Computed values

Formula & Space group & Theory & Bulk modulus [GPa] \\
\hline
Ba2MgGe2O7 & P-421m & r²SCAN+rVV10 & 84 \\
Cu$_{6}$RhO$_{8}$ & P$\bar{1}$ & DFT (r2SCAN) & 126 \\
Ta$_{7}$IrGa$_{2}$ & P2/m & DFT (r2SCAN) & 214 \\
LiTcP & P4/nmm & DFT (r2SCAN) & 90 \\
Ba$_{2}$Sc$_{2}$O$_{5}$ & Pbcm & DFT (r2SCAN) & 108 \\
RbScO$_{2}$ & P6$_{3}$/mmc & DFT (r2SCAN) & 106 \\
CaCu$_{6}$O$_{8}$ & Fm$\bar{3}$m & DFT (r2SCAN) & 141 \\
Mn$_{8}$Sb$_{16}$O$_{33}$ & P1 & r²SCAN+U & 49 \\
La$_{3}$GaC & Pnma & DFT (r2SCAN) & 59 \\
Sc2TaC3 & P-3m1 & DFT (r2SCAN) & 210 \\
Re$_{2}$AlB$_{2}$ & Cmmm & DFT (r2SCAN) & 305 \\
Sc$_{3}$ZrN & P6$_{3}$/mmc & DFT (r2SCAN) & 89 \\
Sc$_{2}$Tc & I4/mmm & DFT (r2SCAN) & 81 \\
BaIr2Ge2 & I4/mmm & r²SCAN+rVV10 & 82 \\
CuScTi$_{2}$S$_{6}$ & Cm & DFT (r2SCAN) & 53 \\
Rh$_{2}$ZrSn & I4/mmm & DFT (r2SCAN) & 188 \\